## monoclinic PtTiS$_2$Se$_2$ (space group P2/m)
PET-MAD-S 1.6 (machine-learned potential) results
remark: doubtful: it includes the strain energy of another functional's geometry
ΔE$_f$: -0.9 eV atom⁻¹

## hexagonal Y$_2$La$_2$Si$_3$ (space group P-6m2)
r2SCAN meta-GGA results
ΔE$_f$: -0.5 eV atom⁻¹

## trigonal ZnSiSb$_2$ (space group P3m1)
DFT (PBE) results
ΔE$_f$: 0.1 eV atom⁻¹

## CsAgO (space group Cmcm)
DFT (PBEsol) results
ΔE$_f$: -0.8 eV atom⁻¹

## monoclinic Mn$_5$O$_8$ (space group C2/m)
DFT (PBEsol) results
ΔE$_f$: -1.7 eV atom⁻¹

## rhombohedral GePb$_2$C$_2$ (space group R3m)
SevenNet-0 (machine-learned potential) results
remark: doubtful: it includes the strain energy of another functional's geometry
ΔE$_f$: 1.2 eV atom⁻¹

## tetragonal ordered Ga$_{0.5}$Al$_{0.5}$P (space group P-4m2)
DFT-LDA results
ΔE$_f$: -0.5 eV atom⁻¹

## orthorhombic AgCo$_3$ (space group Imm2)
DFT (PBEsol) results
ΔE$_f$: 0.3 eV atom⁻¹

## monoclinic AlIn$_3$Sc$_3$N$_7$ (space group Cm)
DFT (PBE) results
remark: doubtful: it includes the strain energy of another functional's geometry
ΔE$_f$: -1.0 eV atom⁻¹

## MgCd2ZnTe4 (space group Cm)
r2SCAN meta-GGA results
ΔE$_f$: -0.7 eV atom⁻¹

## TiCr2Ta3C6 (space group P3)
DFT-LDA results
remark: doubtful: it includes the strain energy of another functional's geometry
ΔE$_f$: 0.1 eV atom⁻¹

## cubic AlFeY$_2$O$_6$ (space group Fm-3m)
DFT (PBE) results
ΔE$_f$: -2.6 eV atom⁻¹